Computed values

Calculations on the (101) VSn2 surface in I4/mcm (6.2 Å thick film) with DFT (r2SCAN) yield an average DOS within approximately ±0.2 eV of the Fermi level of 0.423 states/eV per atom, a spin polarization near the Fermi level of 60.79 % and a maximum local spin moment of 1.683 μ_B.
With SevenNet-l3i5 (machine-learned potential), we obtain for Co2AgAl3 in P4/mmm (remark: without LO-TO splitting) a highest Γ-point phonon frequency of 331 cm-1.
With DFT (PBEsol), we obtain for the (110) ordered CoIn0.2Al0.8 surface in P4/mmm (4.0 Å thick film) a work function of 4.51 eV.
Calculations on LaAlTa2O8 in Cm with DFT (PBEsol) yield a ΔE_f of -3.04 eV atom⁻¹.
With DFT (r2SCAN), we obtain for the Zr_Nb defect (4-fold site) in KNb3O8 in P21/m (sublattice concentration 1/12) a cell parameter a of 3.821 angstrom, a lattice constant b of 8.949 angstrom, a length of lattice vector c of 10.86 angstrom, a ⟨d_NN⟩ (dopant site, 4-fold coordination) of 2.006 angstrom and a ΔV/V (per-atom volumes) of 0.717 %.
With hybrid DFT (HSE06), we obtain for the (110) Mg4GaSn5 surface in P4/mmm (9.4 Å thick film) a work function of 3.97 eV.
Calculations on the (001) CaPtGe surface in P213 (12.9 Å thick film) with MS-PBEl yield an average DOS within approximately ±0.2 eV of the Fermi level of 0.456 states/eV per atom.
Calculations on the (010) Sc3SiTe2 surface in C2/m (6.0 Å thick film) with DFT (r2SCAN) yield a surface energy per unit area of 1.46 J/m2.